{"compound": "RaPuF6", "space_group": "R-3m, No. 166", "method": "DFT-r2SCAN", "valence-band effective DOS at 300 K [cm^-3]": 1.4e+21, "valence-band separation Ev1 − Ev2 within the VBM spin channel [eV]": 0.24, "splitting between the highest spin-up and highest spin-down valence states [eV]": 2.58}